crystal & system & functional & remark & ¹⁷O quadrupolar coupling constant C_Q [MHz] \\
\hline
amorphous In-Ga-Zn oxide (In:Ga:Zn = 1:2:1) & O atom (bonded to 1 In, 2 Ga and 1 Zn; 3.96 Å from the defect) at interstitial H (charge -1; as a hydroxyl; nearest metals Ga at 2.4 Å, Zn at 2.5 Å, Zn at 2.5 Å, In at 2.6 Å and Ga at 2.8 Å) & HSE06 on r²SCAN geometries & such values missed their lab check; a learned potential made the glass; metals trap two of the electrons, and in HSE06 such forms are almost never as stable as charge +1 & -2.28 \\